DFT (PBEsol) gives substitutional As on the Te site (As_Te) in K₃SbTe₄ in I4̄3m, cubic (substitution level 1/16) a total spin moment ms of the cell of 1 μ_B and a maximum local spin moment of 0.309 μ_B.
LDA+U gives substitutional F on the O site (F_O) (next to 1 Fe and 2 Sb) in FeO₄Sb in Cmmm, orthorhombic (substitution level 1/16) (remark: doubtful) a total spin moment ms of the cell of 0.132 μ_B and a maximum local spin moment of 4.099 μ_B.
DFT (PBE) gives substitutional Hf on the Y site (Hf_Y) (site 2 of 3) in yttrium scandium oxide Y₃ScO₆ in R3, rhombohedral (substitution level 1/9) (remark: doubtful) a total spin moment ms of the cell of 0.361 μ_B and a maximum local spin moment of 0.085 μ_B.
DFT (PBE) gives substitutional As on the S site (As_S) in Li₂NaPS₄ in I4̄, tetragonal (substitution level 1/16) a total spin moment ms of the cell of 1 μ_B and a maximum local spin moment of 0.278 μ_B.
DFT (PBEsol) gives a neutral H interstitial defect (Hᵢ) in sodium vanadium oxide Na₃VO₄ in I4̄2m, tetragonal (+2.4% biaxial strain in the (001) plane, 32-atom supercell) a total spin moment ms of the cell of 1 μ_B and a maximum local spin moment of 0.507 μ_B.
optB86b-vdW predicts that the neutral W vacancy (V_W) in ordered W₀.₅Mo₀.₅Se₂ in P6̄m2, hexagonal (cell size N_atoms = 24) (remark: doubtful) has a total spin moment ms of the cell of 0.481 μ_B and a maximum local spin moment of 0.069 μ_B.
PBE+D3(BJ) predicts that a Sb substitutional (Sb_S) in S in P3₂21, trigonal (substitution level 1/27) has a total spin moment ms of the cell of 1 μ_B and a maximum local spin moment of 0.712 μ_B.
DFT (r2SCAN) predicts that a neutral F interstitial defect (Fᵢ) in scandium aluminum indium nitride Sc₄AlInN₆ in C2/m, monoclinic (cell size N_atoms = 48) has a total spin moment ms of the cell of 1 μ_B and a maximum local spin moment of 0.528 μ_B.
PBEsol+D3(BJ) gives substitutional Se on the Cl site (Se_Cl) (next to 4 Bi, 4 Cl, 4 F and 1 Na) in BiCl₂F₂Na in P4mm, tetragonal (substitution level 1/8) a total spin moment ms of the cell of 1 μ_B and a maximum local spin moment of 0.608 μ_B.
DFT (PBE) gives substitutional Ag on the Cd site (Ag_Cd) in ordered Mg₀.₅Cd₀.₅S₀.₅Se₀.₅ in P3m1, trigonal (substitution level 1/9) (remark: doubtful: the moment doesn't fit the electron count, so bands are partly filled on this k-mesh) a total spin moment ms of the cell of 0.853 μ_B and a maximum local spin moment of 0.145 μ_B.
BLYP gives substitutional Fe on the Zn site (Fe_Zn) (site 4 of 4) in magnesium zinc oxide MgZn₂O₃ in P3m1, trigonal (doped with 8.33% iron) (remark: doubtful: the moment doesn't fit the electron count, so bands are partly filled on this k-mesh) a total spin moment ms of the cell of 4.188 μ_B and a maximum local spin moment of 3.639 μ_B.
DFT (r2SCAN) predicts that a neutral Mg antisite on the Li site (Mg_Li) in lithium magnesium hydride LiMgH₃ in R3c, rhombohedral (cell size N_atoms = 70) (remark: doubtful: the moment doesn't fit the electron count, so bands are partly filled on this k-mesh) has a total spin moment ms of the cell of 0.750 μ_B and a maximum local spin moment of 0.028 μ_B.
r2SCAN+rVV10 predicts that substitutional Pb on the Ti site (Pb_Ti) in a sheet of ordered TiCl₁.₅Br₁.₅ (substitution level 1/8) has a total spin moment ms of the cell of 6 μ_B and a maximum local spin moment of 0.811 μ_B.
DFT (r2SCAN) gives substitutional vanadium on the Ti site in O₄SiTi in Pnc2, orthorhombic (substitution level 1/4) a total spin moment ms of the cell of 1 μ_B and a maximum local spin moment of 0.989 μ_B.
B3LYP predicts that a neutral As vacancy in LiBeAs in P4/nmm (48-atom cell) (remark: doubtful) has a total spin moment ms of the cell of 0.500 μ_B and a maximum local spin moment of 0.015 μ_B.
DFT (PBE) gives substitutional B on the C site (B_C) in zinc-blende CGe (substitution level 1/16) (remark: doubtful) a total spin moment ms of the cell of 0.314 μ_B and a maximum local spin moment of 0.013 μ_B.